First-principles data

crystal  symmetry  system  theory  IP [eV]
rhombohedral BaSrF4  R-3m, no. 166  (11-20) facet, t_film = 4.3 Å  PBE  6.9